{"compound": "monoclinic HfO2", "system": "Ir-for-Hf substitution (Ir(Hf)), net spin 0 μB at charge -1 and 1 μB at charge -2", "method": "HSE06", "remark": "one charge is never the lowest (negative U)", "generalized coordinate change ΔQ, charge states -1/-2 [amu^½ Å]": 15.14, "maximum ionic displacement between the -1 and -2 charge states [Å]": 1.01}
{"compound": "β-Si3N4", "space_group": "P63/m", "system": "C on Si's site next to interstitial H, net spin 0 μB at charge +1 and 1 μB at charge 0", "method": "r2SCAN", "remark": "one charge is never the lowest (negative U)", "generalized coordinate change ΔQ, charge states +1/0 [amu^½ Å]": 1.40, "maximum ionic displacement between the +1 and 0 charge states [Å]": 0.84}